WTi2SiC4(11-20) (space group P3m1), 6.5 Å slab
functional: HSE
theoretical minimum vertical band gap: 0.664 eV

Cs2SrMnBr6(10-10) (space group P-3m1), 6.7 Å slab
functional: r2SCAN+rVV10
magnetic moment per atom: 0.50 μB per atom

MoAl4 (space group Cm), Cu atom occupying a Mo lattice site (Cu_Mo) (10-fold site), substituted fraction x = 1/6
functional: r²SCAN
substitution energy E_sub: 1.55 eV

Ca2Ag4ZnAl3 (space group P-4m2), neutral O interstitial, 30-atom cell
functional: SG4
DOS within ~0.4 eV of EF: 0.443 states/eV per atom

Hf2CrB6(10-10) (space group P6/mmm), 4.6 Å slab
functional: GGA-PBEsol
remark: doubtful
magnetic moment per atom: 0.13 μB per atom

CaCu9Cd2 (space group P4/mbm), (100) surface, 12.4 Å film
functional: HSE
E_vac − EF: 4.25 eV

Ta2WPt (space group Ama2)
functional: BEEF-vdW
DOS within ~0.4 eV of EF: 1.010 states/eV per atom
energy of mixing ΔE_mix (reference states: W3Pt and Ta3Pt, both in space group Pm-3n): -6.745 meV per atom

HfZrS2Se2 (space group P2/m), Bi atom occupying a Se lattice site (Bi_Se) (next to 3 Zr), substituted fraction x = 1/8
functional: SevenNet-l3i5 (machine-learned potential)
remark: doubtful: it includes the strain energy of another functional's geometry
substitution energy E_sub: 2.54 eV

VMnCoSi (space group F-43m), (110) surface, 5.9 Å film
functional: optPBE-vdW
magnetic moment per atom: 0.06 μB per atom

Ti2Co2NiSi4 (space group P-3m1)
functional: HISS
DOS within ~0.2 eV of EF: 0.316 states/eV per atom

SrFe2O6 (space group P-31m)
functional: HSE
theoretical Eg: 2.42 eV

Hf5TiN5(100) (space group C2/m), 4.7 Å slab
functional: HSE
theoretical Eg: 0.00 eV